First-principles data

- sulfur at the symmetric [11̄0] tilt boundary Σ3 (112) of fcc rhodium, interstitial site, solute coverage 5.65 atoms/nm²: DFT (r2SCAN) (remark: the solute changed the boundary's structure) nearest-neighbor S-Rh distance (shortest) 2.22 Å, shortest S-S contact 2.69 Å, Bader charge of the S solute -0.30 e, grain boundary expansion relative to the clean boundary, measured along the boundary normal 0.59 Å